bare hexagonal La2O3(0001), reaction MoO2Cl2 → MoO2Cl* + Cl* (dissociative adsorption), 1.20 nm² surface cell | r2SCAN+rVV10 (remark: this method missed its lab check on barriers; a higher saddle may lie on the way; a lower path may exist; the saddle covers only a later part of the step; the saddle covers only part of the step) | reverse barrier 1.08 eV
product complex for the gas-phase protonolysis reaction InF<sub>2</sub>I + HI → InFI<sub>2</sub> + HF, spin-zero state | PBE0-D3(BJ)//ωB97X-D3(BJ) (remark: not checked against measurements) | enthalpy at 298 K relative to the separated reactants -144.5 kJ/mol